## CoAg3Cu2 (space group C2/m)
GGA-PBEsol results
ΔHf: 0.22 eV atom⁻¹

## SnZrO3 (space group R-3), sheet, 1 layer
rVV10 results
remark: doubtful
me*: 1.82 m_e

## CaHfO3 (space group R-3)
HSE results
ΔHf: -3.45 eV atom⁻¹
experiment: CaHfO3 (Pnma): formation enthalpy = -425.1 kcal/mol (298 K)

## Mo1 W3 (space group P4/mmm), neutral molybdenum antisite on the tungsten site (next to 4 Mo and 4 W), 32-atom cell, W-rich
r2SCAN+rVV10 results
remark: doubtful: it includes the strain energy of another functional's geometry
defect formation energy: 0.01 eV

## Cd1 S3 Se1 Zn3 (space group P3m1), neutral sulfur-site vacancy (site 3 of 6), 48-atom cell, from the pure elements
r2SCAN+D4 results
defect formation energy: 3.90 eV

## Al4 Au1 Pd1 (space group P4/mmm), (101) facet, 6.9 Å film
TM results
average DOS within approximately ±0.2 eV of the Fermi level: 0.556 states/eV per atom

## Ca1 Cu2 Ge2 Sc1 (space group P3̄m1), neutral scandium-site vacancy, 24-atom cell
BEEF-vdW results
average DOS within approximately ±0.4 eV of the Fermi level: 0.374 states/eV per atom

## Au1 C2 K1 (space group P4/mmm)
rVV10 results
remark: doubtful: it includes the strain energy of another functional's geometry
ΔHf: 0.07 eV atom⁻¹

## VW2 (space group I4/mmm), (001) surface, 9.2 Å film
r²SCAN results
surface energy σ: 4.55 J m-2

## In2 O6 Ti1 Zn1 (space group R3), neutral native oxygen interstitial, 40-atom cell, from the pure elements
SevenNet-l3i5+D3(BJ) (machine-learned potential) results
defect formation energy: 1.58 eV

## Be1 Ge1 Sb2 (space group I4̄2d), (110) facet, 10.3 Å film
HSE results
IP: 4.96 eV

## SrMg6Ag2 (space group P4/mmm), Y substituting for Sr, 1 in 4
HSE results
remark: doubtful: it includes the strain energy of another functional's geometry
substitutional energy: 0.14 eV

## Ba1 Cu3 S3 (space group R3̄), neutral native barium interstitial, 28-atom cell
r2SCAN+SOC results
average DOS within approximately ±0.4 eV of the Fermi level: 0.428 states/eV per atom

## Au1 Ni1 Pt4 (space group P4/mmm), (101) facet, 10.7 Å film
HSE results
calculated band gap Eg: 0.00 eV

## Hf3 S2 Se6 Zr1 (space group Cm)
r2SCAN+D3(BJ) results
lattice parameter a: 12.92 Å
unit-cell edge length b: 7.458 Å
unit-cell edge length c: 6.147 Å

## Ag2 Hg1 S3 Sn1 Te1 (space group Cm)
HSE results
calculated min. direct gap: 0.694 eV

## Zr6ON3 (space group R3)
r²SCAN results
average DOS within approximately ±0.4 eV of the Fermi level: 0.395 states/eV per atom
ΔE_mix vs. R3̄c Zr₃O₂ and R3̄c Zr₃N₂: -15.43 meV/atom

## Ga4 Mn1 (space group R3̄m), tantalum on the manganese site, 1 in 6
r²SCAN results
remark: doubtful: it includes the strain energy of another functional's geometry
substitutional energy: 0.61 eV

## Cd1 Pb3 S4 (space group Pm3̄m)
r²SCAN results
theoretical density: 7.112 g/cc
⟨dNN⟩: 2.930 Å
lattice parameter a: 5.861 Å
average distance between Pb and its 6 nearest neighbours: 2.930 Å

## As1 Au1 Eu1 (space group P6₃/mmc)
GGA-PBEsol results
average DOS within approximately ±0.4 eV of the Fermi level: 2.158 states/eV per atom
spin polarization near the Fermi level: 94.75 %
largest atomic spin magnetic moment: 6.836 Bohr magnetons

## C1 S1 Sc1 Y1 (space group R3m)
r²SCAN results
remark: doubtful: the gap is so narrow that the bands may be crossed or inverted
calculated min. direct gap: 0.540 eV

## Y3NiGa3Sn2 (space group P-62m), (10-10) surface, 18.7 Å film
SevenNet-0 (machine-learned potential) results
surface energy σ: 0.82 J m-2

## Cs1 Ga1 H4 (space group Pnma), (100) facet, 4.9 Å film
HISS+SOC results
remark: doubtful: it includes the strain energy of another functional's geometry
surface energy σ: 0.10 J m-2

## Ir4Pt2AlCo5 (space group I4/mmm)
r²SCAN results
remark: doubtful
incompressibility: 238 GPa

## Mn1 O6 Sr2 Zr1 (space group Fm3̄m), potassium on the strontium site, 1 in 8
vdW-DF-C09 results
remark: not the ground state
total spin magnetic moment of the cell: 11 Bohr magnetons
largest atomic spin magnetic moment: 2.373 Bohr magnetons

## Ru1 Sn2 (space group I4/mcm), arsenic on the tin site, 1 in 16
BEEF-vdW results
average DOS within approximately ±0.4 eV of the Fermi level: 0.616 states/eV per atom

## Pd1 Pt1 Sb2 (space group P3̄m1), (101̄0) facet, 3.6 Å film
v2-sregTM results
work function φ: 5.14 eV

## Sc2CoSnO6 (space group R3), N substituting for O (site 1 of 2), 1 in 24
HSE results
substitutional energy: 4.93 eV

## Ca3 Ge4 Zn2 (space group C2/m)
r²SCAN results
closest atom–atom distance: 2.523 Å

## Cu1 Pr1 Sb2 (space group P4/nmm), (100) facet, 4.3 Å film
PBEsol+SOC results
net magnetic moment μ: 0.59 μ_B/atom

## I1 Sb1 Te1 (space group C2/m)
HSE06+D3(BJ) results
calculated width of the largest electronic gap close to EF: 1.190 eV
calculated HOMO-LUMO gap: 1.190 eV
experiment: I1 Sb1 Te1 (phase not stated): optical gap = 1.25 eV (along c, E parallel to c)

## Al5 Fe4 Ga1 (space group P4/mmm)
SevenNet-0 (machine-learned potential) results
remark: doubtful: it relaxed to a cell whose proportions differ from the given one's by over 8%
Hill-averaged shear modulus GH: 30.48 GPa
polycrystalline Young's modulus (Hill): 84.91 GPa
elastic tensor component C11: 216.8 GPa
elastic tensor component C12: 117.8 GPa
elastic tensor component C13: 105.1 GPa
elastic tensor component C33: 140.2 GPa